Computed values

Q: What does r²SCAN give for a (100) slab of Sn2Cu (space group Pnma) (slab thickness = 5.3 Å)?
A: The average nearest-neighbor distance is 2.655 Å, the film thickness (nucleus to nucleus) is 3.118 Å and the minimum nearest-neighbour distance is 2.567 Å.

Task: estimate the HISS result for Ag4Pt5 (space group I4/mmm).
Answer: DOS within ~0.2 eV of EF 0.311 states/eV per atom

Task: estimate the PBEsol result for Rh_Co in PtCo4Ti (space group F-43m) (1 out of 16).
Answer: DOS within ~0.4 eV of EF 1.296 states/eV per atom, spin polarization near the Fermi level -57.61 %, total spin moment per cell 21.35 Bohr magnetons and max. atomic spin moment ms 1.521 Bohr magnetons

Task: estimate the MEAM (force field) result for Ni3Fe2Mn5 (space group P4/mmm).
Answer: atomic volume 11.8 Å³ per atom

Task: estimate the r²SCAN+D3(BJ) result for Ni5AsTe2 (space group I4/mmm).
Answer: formation energy from the elements -0.20 eV atom⁻¹

Task: estimate the PBEsol result for NiRhCa2Ge2 (space group P-4m2).
Answer: DOS within ~0.4 eV of EF 0.739 states/eV per atom

Q: What does optB88-vdW give for the (001) surface of Ti6Ru5Ir (space group Immm) (12.9 Å film) (remark: doubtful: it includes the strain energy of another functional's geometry)?
A: The E_surf is 2.70 J m-2.

Task: estimate the HSE06 result for P_O in rutile vanadium(IV) oxide (space group P4_2/mnm) (1 out of 16) (remark: doubtful: it includes the strain energy of another functional's geometry).
Answer: ΔE_sub 4.43 eV

Task: estimate the PBEsol result for the (11-20) surface of Ta2TiSiC4 (space group P3m1) (6.5 Å film).
Answer: calculated bandgap 0.00 eV

Task: estimate the PBEsol result for Ti_V in AlV4Se8 (space group F-43m) (1 out of 8).
Answer: DOS within ~0.4 eV of EF 0.417 states/eV per atom, spin polarization near the Fermi level 7.89 %, total spin moment per cell 10.49 Bohr magnetons and max. atomic spin moment ms 1.515 Bohr magnetons

Task: estimate the LDA result for a (010) slab of Zn3SSe2 (space group Cc) (slab thickness = 17.6 Å).
Answer: conduction band minimum below the vacuum level 4.40 eV

Task: estimate the r²SCAN-L result for LaMg4Sr3 (space group P4/mmm).
Answer: DOS within ~0.4 eV of EF 0.947 states/eV per atom

Task: estimate the rVV10 result for a 2D sheet of TaBSe (space group R-3m) (2-layer) (remark: doubtful).
Answer: work function Φ 4.83 eV

Q: What does LAK give for a (110) slab of cubic boron monoarsenide (slab thickness = 11.8 Å)?
A: The E_vac − E_VBM is 5.40 eV.

Q: What does HSE06 give for L12 Ni3Ge?
A: The DOS within ~0.4 eV of EF is 0.441 states/eV per atom.

Task: estimate the r²SCAN result for Zn_Y⁰ in ZnCoY2 (space group Fm-3m) (32-atom supercell).
Answer: average displacement of first-nearest-neighbor atoms away from the defect site -0.089 Å and maximum displacement of a host atom from its unrelaxed position 0.144 Å

Task: estimate the HSE06 result for a (100) slab of AgRbO2 (space group Cmcm) (slab thickness = 4.6 Å).
Answer: calculated bandgap 2.88 eV

Q: What does PET-OMat-S (machine-learned potential) give for L12 Fe3Pt (space group Pm-3m)?
A: The formation energy from the elements is -0.08 eV atom⁻¹.

Task: estimate the r²SCAN result for Pt3Rh (space group R-3m).
Answer: DOS within ~0.2 eV of EF 1.747 states/eV per atom and average Fermi velocity 3.710 10⁵ m/s

Q: What does r²SCAN give for Sb_Sn in SnSi5C6 (space group P-4m2) (1 out of 4)?
A: The ΔE_sub is 1.64 eV.

Task: estimate the HSE06 result for Ta_i⁰ in Al2WTa5C4 (space group P-3m1) (48 atoms per supercell, pure elements as reference) (remark: doubtful: it includes the strain energy of another functional's geometry).
Answer: defect formation enthalpy ΔHf 2.48 eV

Task: estimate the vdW-DF3-opt2 result for a (010) slab of Sc5S6 (space group C2/m) (slab thickness = 16.3 Å).
Answer: work function Φ 3.71 eV

Q: What does r²SCAN give for a (100) slab of NiCo2Ta (space group I-4m2) (slab thickness = 9.0 Å) (remark: doubtful)?
A: The work function Φ is 4.42 eV.

Task: estimate the HSE12s result for a (11-20) slab of Cd5SSe3Te (space group R3m) (slab thickness = 8.6 Å).
Answer: conduction band minimum below the vacuum level 3.99 eV

Task: estimate the r²SCAN result for Zn_Al (next to 5 Al, 8 Cu and 1 Zr) in Al5Cu7Zr (space group Cm) (1 out of 10).
Answer: unit-cell parameter a 9.806 Å, length of lattice vector b 8.482 Å, c 4.865 Å, ⟨dNN⟩ (dopant site, 14-fold coordination) 2.774 Å and relative change in mean atomic volume -0.241 %

Q: What does HSE06 give for V_Ir⁰ in Al9Cu2Ir (space group P4/mmm) (48 atoms per supercell, pure elements as reference) (remark: doubtful: it includes the strain energy of another functional's geometry)?
A: The defect formation enthalpy ΔHf is 2.77 eV.

Q: What does HSE06 give for a (101)-cut slab of Ru5TaSi4 (approximately 9 Å thick, indexed in the ordered unit cell, with Mo on the outermost Ru sites)?
A: The work function Φ is 4.51 eV.

Q: What does PBEsol give for a (100) slab of GeSc2Te4 (space group I-4m2) (slab thickness = 5.8 Å)?
A: The conduction band minimum below the vacuum level is 4.28 eV.

Q: What does r²SCAN give for a (10-11) slab of Co6Nb5Ta2 (space group R-3m) (slab thickness = 8.4 Å)?
A: The calculated bandgap is 0.00 eV.

Task: estimate the PBEsol result for a (101) slab of Mn4V5Ti (space group P4/mmm) (slab thickness = 11.2 Å).
Answer: E_surf 3.42 J m-2

Task: estimate the PET-OMAD-S (machine-learned potential) result for In2CuSb2 (space group P2_1/c).
Answer: bulk elastic modulus 54 GPa

Q: What does r²SCAN+D3(BJ)-ATM give for a (010) slab of CuAuBa2 (space group Amm2) (slab thickness = 9.1 Å)?
A: The work function Φ is 2.67 eV.